Computed values

Sn₃N₄ (space group P31c), neutral nitrogen vacancy (site 2 of 4), supercell size: 28 atoms, chemical potential limit: N-rich by GGA-PBE (remark: doubtful: it includes the strain energy of another functional's geometry) -> E_f 0.92 eV
RhPt (space group R3̄m), neutral rhodium vacancy, supercell size: 32 atoms, chemical potential limit: Rh-rich by WC (remark: doubtful: it includes the strain energy of another functional's geometry) -> E_f 1.62 eV
Ta₂WMoC₄ (space group Amm2), neutral tantalum vacancy (site 1 of 2), 24 atoms per supercell, pure elements as reference by SevenNet-0 (machine-learned potential) -> E_f 3.92 eV
Ga₄Al₃Sb₇ (space group Cm), neutral antimony vacancy (site 2 of 7), 42 atoms per supercell, pure elements as reference by PET-MAD-S 1.6 (machine-learned potential) -> E_f 3.60 eV
TaSTe (space group I4̄m2), neutral native tantalum interstitial, 24 atoms per supercell, pure elements as reference by SevenNet-0 (machine-learned potential) -> E_f -0.30 eV
half-Heusler MgPtSb (space group F4̄3m), neutral antimony-on-platinum antisite, 24 atoms per supercell, pure elements as reference by vdW-DF (remark: doubtful: it includes the strain energy of another functional's geometry) -> E_f 3.00 eV
NbWSe₂Te₂ (space group P6̄m2), neutral niobium-on-tungsten antisite, 24 atoms per supercell, pure elements as reference by vdW-DF-cx (remark: doubtful: it includes the strain energy of another functional's geometry) -> E_f -1.62 eV
ZnO (space group P4₂/mnm), neutral oxygen vacancy, (001) biaxial strain ε = +3%, 32-atom cell, O-rich limit by r²SCAN+rVV10 -> E_f 4.30 eV